Calculated properties

Task: estimate the r2SCAN+rVV10 result for zincblende BAs.
Answer: formation energy -0.12 eV atom⁻¹

Q: What does r2SCAN give for Ca₅Fe₂N₄ (P4/ncc)?
A: The formation energy is -0.81 eV atom⁻¹.

Task: estimate the r2SCAN result for Sc₂IrAl (F-43m).
Answer: formation energy -0.79 eV atom⁻¹

Q: What does r2SCAN+U give for TlFeO₂ (R3m)?
A: The formation energy is -1.19 eV atom⁻¹.

Q: What does r2SCAN+rVV10 give for MgIn2Se2S2 (P2/m)?
A: The formation energy is -0.91 eV atom⁻¹.

Q: What does rev-vdW-DF2 give for LuTe₂ (P-3m1)?
A: The formation energy is -0.93 eV atom⁻¹.

Q: What does r2SCAN give for Be₃MnSe₄ (I-42m)?
A: The formation energy is -0.89 eV atom⁻¹.

Task: estimate the r2SCAN result for LuCuMgTe3 (R3m).
Answer: formation energy -0.97 eV atom⁻¹

Q: What does r2SCAN+U give for VBO4 (P3121)?
A: The formation energy is -2.43 eV atom⁻¹.

Task: estimate the r2SCAN+rVV10 result for Sr₂AuO₃ (C2/m).
Answer: formation energy -2.15 eV atom⁻¹

Task: estimate the r2SCAN result for MgZnSbI (P-3m1).
Answer: formation energy -0.57 eV atom⁻¹

Q: What does r2SCANh give for KPaO₃ (R-3c)?
A: The formation energy is -3.40 eV atom⁻¹.